Calculated properties

formula & symmetry & system & functional & remark & defect formation energy [eV] \\
\hline
Sr3Ag8In3 & C2/m & neutral Sr vacancy (17-fold site), 28-atom cell, from the pure elements & PET-OMat-S (machine-learned potential) & - & 2.51 \\
ScCu5Sn2 & P4/mmm & neutral Sn vacancy (12-fold site), 32-atom cell, from the pure elements & DFT (LDA) & doubtful: it includes the strain energy of another functional's geometry & 3.19 \\
Cs2PtCl2Br2 & Pmm2 & neutral Cl vacancy, 28-atom cell, from the pure elements & hybrid DFT (HSE06) & - & 2.82 \\
Pb6S2SeTe3 & C2 & neutral S vacancy (site 2 of 2), 36-atom cell, from the pure elements & PET-OMat-S (machine-learned potential) & - & 1.96 \\
NpAl3 & Pm-3m & neutral Np vacancy, 32-atom cell, Al-rich & PET-OMat-S (machine-learned potential) & - & 1.04 \\
FeAlSi & I4mm & neutral Al vacancy, 27-atom cell, from the pure elements & PET-OMat-S (machine-learned potential) & - & 0.75 \\
Cs3MnCl5 & I4/mcm & neutral Cs vacancy (10-fold site), 36-atom cell, from the pure elements & DFT-PBEsol & - & 4.08 \\
Ca3Mg2Au3 & P-31m & neutral Ca vacancy, 48-atom cell, from the pure elements & DFT (r2SCAN) & - & 2.08 \\
Ba2LaRuO6 & R-3 & neutral Co in an interstitial position, 30-atom cell, from the pure elements & DFT (r2SCAN) & not the ground state; doubtful & 2.45 \\
Ru2Ir9Ni & P4/mmm & neutral Ni-on-Ru antisite defect, 48-atom cell, from the pure elements & DFT-PBEsol & - & 0.43 \\
Cs2Na3LiAs2 & Pm & neutral Cs vacancy (site 2 of 2), 32-atom cell, from the pure elements & PBEsol+D3(BJ) & doubtful: it includes the strain energy of another functional's geometry & 2.03 \\
antiperovskite Ca3GeN & - & neutral Ge-on-N antisite defect, 35-atom cell, from the pure elements & DFT-PBEsol & - & 3.78 \\
Hf4PdCu & Cmmm & neutral Pd-on-Cu antisite defect, 36-atom cell, from the pure elements & r2SCAN+D3(BJ)-ATM & - & -1.09 \\
SrYAgSe3 & C2/m & neutral Se interstitial, 36-atom cell, from the pure elements & WC & doubtful: it includes the strain energy of another functional's geometry & 0.18 \\
KCd2F5 & Immm & neutral H in an interstitial position, 32-atom cell, from the pure elements & DFT (r2SCAN) & - & 1.58 \\
Nb2CP MAX phase & - & neutral C vacancy, 32-atom cell, from the pure elements & PET-OMat-S (machine-learned potential) & - & 1.04 \\
InGa5P4As2 & C222 & neutral P-on-Ga antisite (site 2 of 3), 24-atom cell, from the pure elements & DFT (r2SCAN) & - & 2.95 \\
BaAuAl6 & P4/mmm & neutral Au-on-Al antisite (5-fold site), 32-atom cell, from the pure elements & DFT-PBEsol & - & -1.24 \\
Ca2TiO4 & Fddd & neutral Ca interstitial, 28-atom cell, from the pure elements & hybrid DFT (HSE06) & - & 3.46 \\
RhGaSb & F-43m & neutral Sb vacancy, 24-atom cell, from the pure elements & DFT (r2SCAN) & - & 2.31 \\
InAl3P2As2 & P3m1 & neutral As vacancy (next to 4 Al), 32-atom cell, from the pure elements & hybrid DFT (HSE06) & doubtful: it includes the strain energy of another functional's geometry & 4.43 \\
NbWO4 & I41md & neutral W-on-Nb antisite defect, 36-atom cell, from the pure elements & PET-OMAD-S (machine-learned potential) & - & 1.97 \\
W2MoCrN4 & P-6m2 & neutral N vacancy (next to 3 Cr and 3 W), 32-atom cell, from the pure elements & PET-MAD-S 1.6 (machine-learned potential) & - & 1.32 \\
CaPt2O4 & P42/mmc & neutral N in an interstitial position, 28-atom cell, from the pure elements & DFT (r2SCAN) & - & 2.19 \\